Relaxed structures from a DFT study of an O vacancy near the interface of amorphous Y2O3 on amorphous SiO2

They can include metastable forms and reference structures, such as a clean host or a free molecule. Learned potentials proposed many of the starting structures, and made any amorphous part.

A periodic cell (O259Si70Y80, charge +1, net moment 1 μB), relaxed in HSE06:
409
Lattice="11 11 0 -11 11 0 0 0 24.2653" pbc="T T T"
Y -9.806 11.961 0
Si 1.236 5.898 0.163
Si 1.213 16.892 0.168
Y -1.96 6.698 0.415
Y -1.969 17.689 0.439
O -0.612 2.289 0.535
O -0.229 5.302 0.528
Y -3.724 9.648 0.486
Y 7.286 9.643 0.491
O -0.612 13.282 0.534
O -0.251 16.287 0.532
Si -6.745 11.895 0.626
Si 4.255 11.891 0.619
O 1.298 7.437 0.699
O -4.061 7.553 0.661
O 6.937 7.55 0.701
O 1.267 18.43 0.706
O 2.383 5.168 1.049
O -2.307 11.271 1.01
O 8.688 11.279 0.982
O 5.641 11.249 1.081
O -5.344 11.275 1.075
O 2.347 16.156 1.058
Y -5.888 6.685 1.155
Y 5.111 6.667 1.172
O -5.489 15.563 1.246
O 5.501 15.58 1.207
O -1.871 8.586 1.444
O -1.863 19.583 1.45
O -3.079 3.086 1.673
O -7.194 8.367 1.709
O 3.835 8.376 1.7
O -7.724 12.596 1.744
O 3.269 12.598 1.726
O -3.071 14.069 1.712
O -10.22 11.086 1.907
O 0.772 11.093 1.901
Y 3.74 3.747 2.118
Y 3.741 14.752 2.086
Y -0.95 3.966 2.258
O -2.387 5.833 2.324
Y -0.954 14.945 2.253
O -2.386 16.823 2.356
O -4.173 9.65 2.628
O 6.875 9.68 2.643
Y 7.12 12.126 2.608
Y -3.885 12.086 2.655
Y 2.075 7.078 2.823
Y -0.866 9.984 2.765
Y 2.041 18.066 2.834
Y -0.86 20.988 2.769
Y -3.373 7.725 3.129
Y 7.629 7.736 3.143
O -5.452 13.692 3.143
O 5.535 13.706 3.099
Y -4.083 4.44 3.197
Y -4.081 15.434 3.22
O -5.135 6.448 3.281
O 5.886 6.444 3.308
Y -9.152 12.093 3.467
Y 1.859 12.092 3.45
O 0.457 2.869 3.552
Y -6.232 9.43 3.64
Y 4.786 9.469 3.611
O 0.441 13.848 3.554
O 3.32 5.215 3.668
O 0.723 8.633 3.722
O 3.283 16.198 3.659
O 0.691 19.609 3.746
O 0.526 5.765 3.814
O -2.142 11.5 3.94
O 8.876 11.556 3.902
O 0.485 16.763 3.853
O -2.217 3.828 4.348
O -1.98 8.756 4.44
O -7.726 10.746 4.432
O 3.287 10.761 4.41
O 6.027 11.41 4.44
O -2.212 14.799 4.399
O -7.659 7.927 4.473
O 3.374 7.953 4.464
O -4.969 11.363 4.488
O -1.976 19.783 4.454
O -8.062 13.55 4.888
O 2.926 13.55 4.885
Y 1.678 4.365 5.039
Y -0.558 7.218 4.979
Y 1.651 15.351 5.037
Y -0.609 18.21 5.019
Y -1.042 2.075 5.093
Y -1.018 12.999 5.089
Y 4.571 6.255 5.193
O -4.729 8.384 5.236
O 6.301 8.448 5.215
Y -5.94 13.175 5.194
Y 5.063 13.213 5.172
Y 4.545 17.201 5.166
Y 7.598 10.318 5.287
O -10.364 11.376 5.279
O 0.655 11.374 5.282
Y -9.077 9.364 5.424
Y 1.946 9.376 5.413
Y -3.432 10.225 5.374
O 5.995 15.323 5.378
O -4.961 15.312 5.455
O -1.835 6.257 6.418
O 0.477 3.02 6.537
Y -3.06 4.461 6.515
O 2.942 5.506 6.507
Y -2.996 15.32 6.467
O 2.908 16.483 6.516
O -1.985 17.273 6.468
O 0.688 7.911 6.632
O -2.692 13.071 6.592
O 8.256 13.136 6.571
O 0.447 14.017 6.552
Y 2.103 12.453 6.749
O 0.629 18.916 6.652
Y -8.906 12.437 6.754
O -6.708 12.481 7.18
O 4.297 12.516 7.171
O -6.861 8.181 7.41
O 4.244 8.189 7.396
Y 6.475 8.216 7.426
O -4.373 10.405 7.436
O 6.647 10.451 7.367
Y -4.674 7.975 7.472
O -8.888 10.372 7.527
O 2.16 10.381 7.511
O -4.339 5.862 7.954
Y 2.354 7.039 7.973
Y 2.285 18.018 7.976
Y 0.031 20.948 8.34
Y -1.026 6.723 8.383
O -1.994 8.898 8.423
Y 0.061 9.956 8.355
Y -6.687 10.267 8.405
Y 4.298 10.291 8.402
Y -3.321 12.111 8.401
Y 7.664 12.181 8.39
Y -1.112 17.693 8.445
O -2.15 19.793 8.413
Y -0.1 3.244 8.626
O -1.943 4.47 8.593
O 0.836 5.33 8.713
Y -0.101 14.225 8.653
O -2.03 15.461 8.656
Y -6.699 13.849 8.849
O 0.777 16.32 8.752
O -1.107 1.114 8.906
O 2.117 2.185 8.936
O 2.086 13.192 8.934
Y 4.285 13.866 8.857
O -1.091 12.119 8.951
O 0.605 8.105 9.2
O 0.512 19.103 9.221
O -4.462 13.835 9.304
O 6.509 13.885 9.317
O -5.137 8.732 9.522
O 5.881 8.793 9.507
Y -3.754 4.93 9.82
O -6.395 12.047 9.931
O 4.597 12.058 9.914
Y -3.656 15.673 10.172
O -2.388 6.844 10.333
O 2.786 6.974 10.285
Y -3.167 9.051 10.314
O -7.769 9.719 10.349
O 3.235 9.71 10.324
O -10.298 10.632 10.339
O 2.746 17.987 10.27
Y 7.819 9.043 10.383
O 0.714 10.619 10.369
O -2.407 17.792 10.424
O -3.254 11.222 10.497
O 7.747 11.221 10.463
O 3.618 4.129 10.614
O 3.593 15.136 10.619
Y 1.633 5.194 10.676
Y 1.622 16.201 10.711
Y -8.455 11.788 10.845
O 0.164 3.396 10.917
Y 2.561 11.776 10.858
O 5.542 5.972 11.011
O 0.132 14.398 10.96
O -5.497 5.949 11.059
Y -6.433 8.028 11.141
Y 4.581 8.05 11.112
Y 1.335 8.589 11.122
Y -1.085 11.718 11.105
Y 9.895 11.739 11.086
Y 1.326 19.61 11.116
O -0.013 6.486 11.487
Y -4.845 12.503 11.496
Y 6.163 12.552 11.496
O 0.005 17.519 11.544
O -1.243 9.452 11.623
O -1.234 20.474 11.647
Si 4.687 4.759 11.68
Si -1.596 6.378 11.684
Si 4.656 15.733 11.726
Si -1.569 17.412 11.771
O -2.255 4.887 11.86
O -2.712 13.364 11.995
O -5.19 14.642 11.952
O -2.19 15.91 12.023
O 8.303 13.291 12.052
O 5.669 14.569 12.108
O 0.863 1.451 12.39
O -4.573 9.039 12.381
O 6.446 9.045 12.391
O 0.9 12.44 12.39
Si 0.49 2.998 12.466
Si 0.492 13.973 12.494
O 4.142 11.908 12.557
O -6.854 11.975 12.583
O -7.931 8.389 12.811
O 3.1 8.393 12.797
Si -2.277 3.588 12.884
O 1.663 4.057 12.916
O 3.767 5.383 12.935
O -2.058 7.327 12.936
O 3.696 16.419 12.928
Si -2.256 14.55 12.967
O 1.616 15.072 12.956
O -2.035 18.375 13.003
Si -1.449 8.831 13.095
Si -1.431 19.886 13.133
O -0.768 3.334 13.418
O -0.768 14.206 13.485
O 0.045 8.681 13.725
Si 2.427 5.18 13.835
Si -4.105 9.698 13.779
Si 6.9 9.716 13.792
O -4.744 11.248 13.838
O 0.059 19.742 13.765
O -2.463 9.831 13.854
O 8.539 9.881 13.873
O 6.247 11.252 13.857
Si 2.389 16.201 13.861
O 1.398 6.438 13.987
Si -6.4 11.482 14.03
Si 4.59 11.468 14.02
O 1.36 17.454 14.027
O -3.171 4.032 14.129
O -3.184 14.944 14.202
Si -7.53 8.605 14.345
Si 3.479 8.599 14.339
O -6.889 10.054 14.539
O 4.118 10.044 14.563
Si 0.874 7.761 14.795
Si 0.87 18.793 14.824
O -6.527 7.46 14.928
O 4.477 7.451 14.927
O -4.418 8.881 15.143
O 6.598 8.868 15.138
O 4.096 12.52 15.14
O -4.164 6.267 15.2
O -6.857 12.511 15.186
O -4.164 17.25 15.178
O 2.697 4.726 15.343
O 2.154 8.582 15.27
O 2.163 19.592 15.301
O 2.681 15.739 15.363
Si -3.64 4.773 15.468
Si -3.653 15.763 15.504
Si -5.082 7.503 15.67
Si 5.925 7.494 15.66
O 0.099 4.214 15.952
O 0.087 15.224 15.974
O -0.026 7.525 16.099
O -4.897 14.947 16.106
O 6.13 14.92 16.054
O -0.034 18.548 16.12
Si 1.651 4.12 16.422
Si 1.641 15.124 16.442
O 1.98 2.555 16.452
O -2.398 4.79 16.517
O 1.971 13.56 16.468
O -2.408 15.803 16.546
Si -7.645 12.739 16.581
Si 3.348 12.739 16.556
O -1.606 2.286 16.842
Si -1.155 3.835 16.911
O -1.621 13.298 16.85
Si -1.166 14.843 16.932
O -5.214 7.461 17.301
O 5.801 7.453 17.292
O -8.135 11.394 17.311
O 2.873 11.383 17.278
O -4.127 12.691 17.314
O 6.885 12.68 17.299
Si 5.921 14.003 17.35
O 4.371 13.615 17.44
Si -5.093 14.011 17.392
O -6.643 13.624 17.482
Si -0.408 7.893 17.628
O -1.906 8.483 17.626
O -1.911 19.487 17.648
Si -0.413 18.901 17.65
O 1.749 4.915 17.834
Si -2.609 12.56 17.902
Si 8.4 12.56 17.896
O 1.739 15.913 17.857
O -6.824 9.328 17.984
O 4.178 9.316 17.976
O -4.201 9.692 18.095
O 6.797 9.696 18.097
O -2.06 11.069 18.116
O 8.942 11.07 18.14
O -0.636 4.046 18.44
Si -5.418 8.671 18.369
Si 5.587 8.662 18.361
O 0.528 8.949 18.421
O 0.532 19.951 18.439
O -0.316 6.546 18.472
Si -2.653 9.625 18.485
Si 8.341 9.628 18.502
O -0.649 15.047 18.461
O -0.323 17.549 18.486
Si -7.554 10.627 18.591
Si 3.445 10.622 18.567
O -4.655 14.847 18.707
O 6.345 14.85 18.663
Si 0.453 5.177 18.802
Si 0.442 16.178 18.82
O -6.505 11.633 19.29
O 4.484 11.634 19.267
O -2.624 13.304 19.344
O 8.377 13.322 19.328
O -8.604 10.139 19.712
O 2.39 10.143 19.685
Si 1.098 9.212 19.92
Si -3.826 14.203 19.943
Si 7.162 14.213 19.911
Si 1.098 20.213 19.938
O -5.4 8.443 19.979
O 5.608 8.423 19.968
O -2.506 9.266 20.066
O 8.48 9.255 20.081
O 0.904 5.226 20.336
O 0.885 16.225 20.354
O 1.374 7.818 20.717
Si -5.999 12.129 20.733
Si 5.004 12.123 20.708
O -4.843 13.251 20.746
O 6.146 13.257 20.709
O 1.37 18.819 20.736
O 0.058 10.068 20.829
O 0.052 21.067 20.837
O -3.289 4.382 20.854
O -3.256 15.369 20.878
O 3.291 6.054 21.042
O 3.276 17.044 21.048
Si 1.709 6.305 21.235
Si 1.696 17.302 21.248
O -2.632 6.899 21.303
Si -5.526 9.207 21.433
Si 5.472 9.205 21.413
O -5.356 10.822 21.393
O 5.668 10.816 21.352
O -2.614 17.893 21.351
Si -2.693 8.502 21.455
Si 8.298 8.499 21.475
O -7.243 12.792 21.511
O 3.766 12.771 21.507
O -5.138 6.102 21.646
O 5.877 6.085 21.629
Si -3.588 5.666 21.777
Si -3.577 16.652 21.798
Si 4.385 5.795 22.205
O -6.792 8.826 22.248
O 4.186 8.846 22.205
O -4.077 8.891 22.227
O 6.904 8.875 22.235
Si 4.37 16.788 22.212
Si -0.308 10.033 22.411
Si -0.316 21.045 22.418
O -1.546 8.932 22.549
O -6.586 15.184 22.523
O 4.423 15.171 22.509
O -1.566 19.959 22.568
O 1.321 6.069 22.78
Si -7.349 13.772 22.797
Si 3.661 13.758 22.787
O 1.297 17.062 22.788
O -0.821 11.455 23.029
O 10.188 11.479 23.018
O -3.227 5.286 23.299
O 0.997 9.783 23.272
O -2.984 12.906 23.332
O 8.021 12.927 23.309
O -3.248 16.271 23.328
O 0.986 20.789 23.283
O 2.22 2.73 23.432
O 2.23 13.722 23.423
O 4.053 6.618 23.529
O 4.011 17.593 23.539
Y -8.151 8.733 23.933
Y 2.868 8.733 23.916
O -6.258 13.18 23.932
O 4.753 13.171 23.925
O -7.726 10.91 24.119
O 3.274 10.909 24.108
Si 9.245 12.363 24.139
Y -4.212 14.42 24.127
Y 6.79 14.445 24.093
Si -1.755 12.345 24.155
Y 1.197 11.954 24.257

A periodic cell (O259Si70Y80), relaxed in HSE06:
409
Lattice="11 11 0 -11 11 0 0 0 24.2653" pbc="T T T"
Y -9.798 11.948 0.006
Y 1.201 11.944 0.005
Si 1.229 5.895 0.166
Si 1.231 16.886 0.169
Y -1.963 6.684 0.414
Y -1.956 17.681 0.426
O -0.607 2.283 0.53
O -0.236 5.293 0.519
Y -3.712 9.629 0.49
Y 7.295 9.636 0.49
O -0.608 13.273 0.529
O -0.233 16.28 0.523
Si -6.743 11.875 0.621
Si 4.26 11.883 0.622
O 1.296 7.43 0.711
O -4.057 7.537 0.653
O 6.95 7.543 0.665
O 1.287 18.424 0.707
O 2.377 5.148 1.026
O -2.302 11.259 0.997
O 8.703 11.267 0.998
O 2.376 16.149 1.043
O -5.35 11.243 1.075
O 5.657 11.257 1.075
Y -5.879 6.663 1.161
Y 5.128 6.665 1.163
O -5.487 15.558 1.211
O 5.499 15.556 1.222
O -1.856 8.567 1.452
O -1.852 19.569 1.452
O -7.172 8.361 1.696
O 3.838 8.363 1.694
O -7.745 12.577 1.718
O 3.271 12.586 1.728
O -3.069 14.044 1.669
O 7.924 14.058 1.685
O -10.226 11.084 1.906
O 0.779 11.083 1.909
Y -7.259 14.728 2.074
Y 3.738 14.736 2.115
Y -0.956 3.957 2.257
O -2.399 5.809 2.31
Y -0.954 14.935 2.254
O -2.388 16.808 2.323
O -4.147 9.633 2.624
O 6.869 9.652 2.623
Y -3.866 12.072 2.643
Y 7.129 12.092 2.639
Y 2.089 7.082 2.833
Y -0.846 9.969 2.784
Y 2.07 18.081 2.832
Y -0.855 20.98 2.777
Y -3.354 7.707 3.138
Y 7.646 7.715 3.138
O -5.463 13.646 3.076
O 5.541 13.678 3.114
Y -4.083 4.419 3.209
Y -4.085 15.403 3.183
O -5.119 6.438 3.285
O 5.894 6.435 3.288
O 0.443 2.856 3.547
Y -9.152 12.087 3.47
Y 1.864 12.073 3.474
O 0.459 13.851 3.548
O 3.31 5.18 3.632
Y -6.205 9.431 3.627
Y 4.806 9.439 3.631
O 3.299 16.208 3.66
O 0.736 19.641 3.739
O 0.514 5.774 3.796
O 0.762 8.645 3.757
O 0.516 16.777 3.825
O -2.124 11.491 3.944
O 8.883 11.524 3.935
O -2.214 3.817 4.345
O -2.216 14.768 4.326
O -1.961 8.745 4.443
O -7.688 10.763 4.409
O 3.316 10.754 4.429
O -7.626 7.937 4.469
O 3.401 7.921 4.465
O -4.942 11.349 4.475
O 6.058 11.382 4.47
O -1.967 19.755 4.452
O -8.072 13.549 4.873
O 2.938 13.557 4.874
Y 1.652 4.354 5.008
Y -0.527 7.233 5.001
Y 1.653 15.358 5.031
Y -0.545 18.229 5.013
Y -1.043 2.065 5.104
Y -1.028 13.027 5.091
Y 4.575 6.154 5.17
O -4.703 8.381 5.236
O 6.287 8.454 5.214
Y -5.946 13.156 5.152
Y 5.069 13.183 5.185
Y 4.559 17.201 5.176
O -10.339 11.383 5.292
O 0.668 11.383 5.29
O -4.969 15.25 5.328
Y -9.027 9.386 5.435
Y -3.413 10.219 5.376
Y 7.61 10.27 5.354
O 5.999 15.31 5.386
Y 2.012 9.362 5.468
O -1.814 6.252 6.418
O -1.795 17.174 6.422
O 0.468 3.032 6.537
Y -3.053 4.466 6.523
O 2.875 5.527 6.457
O 0.45 14.033 6.544
Y -3.037 15.387 6.473
O 2.916 16.487 6.513
O -2.685 13.135 6.607
O 8.272 13.163 6.587
O 0.681 18.964 6.647
O 0.685 7.94 6.663
Y -8.892 12.47 6.765
Y 2.086 12.483 6.76
O -6.692 12.53 7.171
O 4.285 12.528 7.191
O -6.849 8.191 7.402
Y 6.233 8.157 7.418
O 4.086 8.316 7.368
O -4.369 10.429 7.426
O 6.654 10.457 7.404
Y -4.662 7.992 7.477
O -8.837 10.408 7.526
O 2.123 10.442 7.547
O -4.331 5.877 7.956
Y 2.323 7.019 7.984
Y 2.3 18.031 7.98
Y 0.054 20.95 8.336
Y -1.039 6.735 8.397
O -2.021 8.888 8.414
Y 0.05 9.976 8.363
Y -6.671 10.297 8.406
Y 4.258 10.362 8.446
Y -3.321 12.144 8.398
Y 7.669 12.195 8.395
Y -1.107 17.714 8.421
O -2.013 19.887 8.416
Y -0.095 3.258 8.636
O -1.943 4.487 8.607
Y -0.13 14.253 8.64
O -2.03 15.48 8.648
O 0.833 5.345 8.738
O 0.78 16.334 8.742
Y -6.683 13.902 8.844
O -1.099 1.146 8.924
O 2.118 2.226 8.935
O -1.097 12.13 8.945
O 2.083 13.231 8.945
Y 4.272 13.901 8.862
O 0.581 8.122 9.219
O 0.562 19.103 9.212
O 6.501 13.902 9.319
O -4.453 13.82 9.384
O -5.135 8.749 9.523
O 5.823 8.819 9.501
Y -3.755 4.941 9.826
O -6.406 12.067 9.912
O 4.57 12.105 9.943
Y -3.728 15.787 10.036
O 2.771 7.003 10.297
Y -3.169 9.066 10.319
Y 7.815 9.067 10.293
O -7.764 9.73 10.349
O -10.295 10.637 10.35
O 2.76 17.99 10.28
O -2.39 6.855 10.351
O 3.214 9.758 10.37
O 0.699 10.648 10.383
O -2.411 17.84 10.399
O -3.253 11.231 10.486
O 7.732 11.241 10.461
O 3.624 4.149 10.643
O 3.596 15.158 10.632
Y 1.64 5.21 10.703
Y 1.613 16.21 10.698
Y -8.448 11.804 10.835
O 0.165 3.42 10.93
Y 2.53 11.822 10.883
O 0.133 14.408 10.951
O -5.49 5.969 11.065
O 5.522 6.012 11.09
Y -6.432 8.047 11.14
Y 4.574 8.071 11.138
Y 1.329 8.618 11.13
Y -1.105 11.74 11.113
Y 9.89 11.735 11.086
Y 1.33 19.616 11.114
O -0.016 6.495 11.511
Y -4.835 12.557 11.47
Y 6.153 12.569 11.499
O -0.014 17.511 11.529
O -1.252 9.464 11.636
O -1.266 20.469 11.624
Si 4.686 4.775 11.726
Si -1.599 6.388 11.701
Si 4.662 15.754 11.734
Si -1.594 17.41 11.742
O -2.262 4.898 11.877
O -5.209 14.653 12.012
O -2.239 15.911 11.953
O -2.692 13.313 12.063
O 8.297 13.297 12.055
O 5.677 14.59 12.115
O 0.855 1.459 12.389
O -4.571 9.047 12.389
O 6.437 9.059 12.381
O 0.861 12.467 12.423
Si 0.482 3.004 12.473
Si 0.474 14.01 12.496
O 4.128 11.937 12.578
O -6.849 11.975 12.566
O -7.933 8.4 12.811
O 3.079 8.399 12.819
Si -2.283 3.592 12.891
O 1.651 4.058 12.945
Si -2.276 14.581 12.941
O 1.631 15.084 12.944
O 3.712 16.435 12.946
O 3.745 5.396 12.97
O -2.061 7.336 12.954
O -2.046 18.358 12.994
Si -1.456 8.842 13.106
Si -1.453 19.873 13.107
O -0.777 3.336 13.428
O -0.774 14.316 13.475
O 0.038 8.696 13.74
O 0.043 19.74 13.738
Si -4.11 9.71 13.786
Si 6.894 9.72 13.781
Si 2.409 5.184 13.861
O -2.468 9.839 13.872
O 8.533 9.872 13.867
O -4.749 11.253 13.856
O 6.241 11.256 13.858
Si 2.391 16.214 13.855
O 1.378 6.44 14.013
Si -6.402 11.492 14.017
Si 4.587 11.479 14.03
O 1.359 17.465 14.02
O -3.18 4.024 14.139
O -3.19 14.991 14.182
Si -7.542 8.622 14.346
Si 3.464 8.611 14.356
O -6.901 10.07 14.541
O 4.101 10.059 14.574
Si 0.863 7.77 14.806
Si 0.856 18.804 14.805
O -6.547 7.475 14.941
O 4.464 7.465 14.946
O -4.427 8.883 15.146
O 6.585 8.882 15.135
O -4.187 6.265 15.188
O -6.876 12.529 15.163
O 4.117 12.527 15.165
O -4.168 17.267 15.194
O 2.142 8.589 15.292
O 2.142 19.613 15.289
O 2.682 4.732 15.371
O 2.674 15.753 15.362
Si -3.655 4.776 15.469
Si -3.657 15.777 15.497
Si -5.095 7.507 15.666
Si 5.918 7.509 15.665
O 0.087 4.217 15.969
O 0.084 15.232 15.979
O -0.04 7.528 16.109
O -4.897 14.949 16.094
O 6.119 14.925 16.065
O -0.048 18.562 16.105
Si 1.637 4.116 16.442
Si 1.639 15.131 16.438
O 1.968 2.551 16.466
O -2.413 4.804 16.52
O 1.97 13.567 16.459
O -2.416 15.8 16.548
Si -7.65 12.741 16.566
Si 3.347 12.749 16.567
O -1.624 2.297 16.844
Si -1.175 3.845 16.918
O -1.616 13.296 16.851
Si -1.17 14.845 16.932
O -5.214 7.456 17.299
O 5.797 7.466 17.298
O -8.125 11.385 17.288
O 2.863 11.398 17.292
O -4.127 12.691 17.302
O 6.872 12.68 17.302
Si -5.094 14.01 17.376
Si 5.913 14.006 17.36
O -6.643 13.621 17.467
O 4.361 13.628 17.46
Si -0.416 7.896 17.636
O -1.915 8.483 17.635
Si -0.42 18.903 17.639
O -1.922 19.48 17.647
O 1.731 4.902 17.859
Si -2.611 12.559 17.896
Si 8.389 12.556 17.893
O 1.741 15.909 17.859
O -6.83 9.317 17.989
O 4.172 9.326 17.977
O -4.209 9.693 18.099
O 6.792 9.706 18.102
O -2.068 11.066 18.121
O 8.941 11.067 18.121
Si -5.42 8.662 18.368
Si 5.581 8.673 18.364
O 0.524 8.954 18.422
O 0.518 19.956 18.432
O -0.666 4.055 18.451
O -0.321 6.553 18.485
Si -2.662 9.624 18.492
Si 8.337 9.629 18.498
O -0.653 15.05 18.463
O -0.318 17.549 18.47
Si -7.557 10.626 18.578
Si 3.441 10.63 18.573
O -4.662 14.843 18.695
O 6.351 14.848 18.672
Si 0.433 5.176 18.818
Si 0.44 16.18 18.817
O -6.51 11.633 19.277
O 4.487 11.636 19.273
O -2.629 13.303 19.336
O 8.37 13.301 19.334
O 2.386 10.147 19.69
O -8.616 10.151 19.694
Si 1.097 9.211 19.921
Si -3.833 14.201 19.931
Si 7.166 14.206 19.918
Si 1.094 20.215 19.929
O -5.394 8.422 19.973
O 5.601 8.431 19.97
O -2.515 9.256 20.072
O 8.481 9.264 20.078
O 0.882 5.224 20.352
O 0.883 16.232 20.352
O 1.381 7.813 20.706
Si -5.997 12.12 20.721
Si 5 12.126 20.716
O -4.848 13.249 20.735
O 6.143 13.26 20.72
O 1.378 18.819 20.719
O -3.265 4.374 20.849
O 0.054 10.056 20.833
O 0.052 21.063 20.838
O -3.262 15.37 20.861
O 3.282 6.036 21.043
O 3.282 17.041 21.04
Si 1.703 6.302 21.239
Si 1.704 17.305 21.242
O -2.626 6.89 21.326
O -2.626 17.894 21.327
Si -5.529 9.198 21.421
Si 5.468 9.206 21.418
O -5.343 10.81 21.366
O 5.66 10.819 21.361
Si -2.699 8.494 21.464
Si 8.297 8.498 21.468
O -7.239 12.772 21.508
O 3.757 12.774 21.504
O -5.132 6.078 21.628
O 5.87 6.076 21.624
Si -3.584 5.648 21.783
Si -3.58 16.651 21.786
Si 4.38 5.781 22.204
O -6.81 8.829 22.215
O 4.185 8.839 22.21
O -4.088 8.877 22.227
O 6.905 8.878 22.229
Si 4.376 16.782 22.204
Si -0.307 10.026 22.416
Si -0.312 21.033 22.42
O -6.584 15.167 22.514
O 4.41 15.168 22.512
O -1.556 8.936 22.557
O -1.563 19.945 22.562
O 1.311 6.086 22.783
Si -7.345 13.754 22.792
Si 3.652 13.754 22.791
O 1.315 17.074 22.786
O -0.809 11.454 23.025
O 10.19 11.463 23.025
O -3.239 5.258 23.305
O 0.996 9.768 23.276
O -2.975 12.891 23.308
O 8.022 12.902 23.318
O -3.236 16.263 23.309
O 0.99 20.771 23.281
O 2.222 2.716 23.421
O 2.219 13.712 23.421
O 4.049 6.605 23.526
O 4.039 17.601 23.527
Y -8.138 8.719 23.925
Y 2.868 8.721 23.925
O -6.255 13.163 23.928
O 4.747 13.162 23.919
O -7.72 10.894 24.101
O 3.281 10.897 24.111
Si -1.752 12.339 24.148
Si 9.25 12.349 24.15
Y -4.205 14.407 24.105
Y 6.788 14.415 24.116
